1. interstitial H in amorphous InGaZnO4 of low density (5.24 g/cm³), 168-atom sample no. 7, Fermi level at the conduction band minimum, against ½H2: HSE06 (relaxed in HSE06) (remark: a learned potential made the glass; not checked against measurements; includes a lasting rearrangement of the glass) minimum E$_{form}$ over sites (q = -1, hydroxyl next to 2 trapped electrons) -0.93 eV